Calculated properties

formula	symmetry	functional	hole mass in the heaviest direction [mₑ]	holes' distance to the next band at their edge [eV]	electrons' least distance to the next band, among the states near their edge [eV]	holes' least distance to the next band, among the states near their edge [eV]
BaLa2S4	I-42d	r²SCAN	4.34	0.00	0.03	0.00